First-principles data

the transition state of the gas-phase ligand exchange SiH(CH3)2(N(CH3)2) + AlH3 → SiH2(CH3)(N(CH3)2) + AlH2(CH3), singlet path / ωB97X-D3(BJ) / breaking Si–C bond length 2.30 Å / Mayer bond order of the breaking Si–C bond 0.49 / breaking Al–H bond length 1.65 Å / Mayer bond order of the breaking Al–H bond 0.48 / incipient Si–H bond distance 1.70 Å / Mayer bond order of the developing silicon–hydrogen bond 0.37
the product complex of the gas-phase ligand exchange TaH2(CH3)Cl2 + SiH4 → TaH3Cl2 + SiH3CH3, singlet / ωB97X-D3(BJ) / Si–C separation for the bond created by the reaction 1.85 Å / Mayer bond order of the Si–C bond formed in the reaction 1.15
second transition state in water-phase cleavage of the Si-C bond of the low-k organosilicate model Si(OH)₃-CH₃ by HF, 1 further explicit water, etchant at 1 mol/L, associative path; at this point: Si-C breaks and H transfer / B3LYP-D4/C-PCM / distance between the central Si and the leaving C 2.047 Å / imaginary frequency magnitude 1212 cm-1
intermediate in the aqueous cleavage of the Si-C bond of SiF3-CH2F (a cluster model of a low-k film, as made or after a plasma) by water, 3 further explicit waters, in pure water, associative path; at this point: adduct / B3LYP-D4/C-PCM / distance between the central Si and the leaving C 1.895 Å / interatomic distance between Si and O in the new bond 1.689 Å / bond angle between the newly attached and departing groups 121 °